First-principles data

La<sub>2</sub>Rh<sub>2</sub>Sn in Immm; r2SCAN; imaginary part of the dielectric constant due to interband transitions at 3 eV: 18; imaginary part of the dielectric constant due to interband transitions at 5 eV: 8.4